Simulation summary

DD-PBE0 on HSE06 geometries predicts that Tc on C's site in C (Fd-3m) (charge 0, spin 1/2, about D2d symmetry, nucleus: C with 4 C at 1.51 to 1.56 Å, 2.57 Å from the atom with the most spin, mean of 4 alike) has an A_iso(¹³C) of 38.4 MHz, a b(¹³C) (where A∥ = a + 2b) of 2.98 MHz and a site spin magnetisation (Voronoi-cell integration) of 0.023 electrons.